Simulation summary

When Sc4Zr2Ti3Al19 in P4/mmm, tetragonal is calculated with r2SCAN, the formation energy per atom is -0.46 eV atom⁻¹.

We ran HSE06+D3 on BiTi6S13Cl in R3, rhombohedral and found that its calculated bandgap energy is 1.50 eV.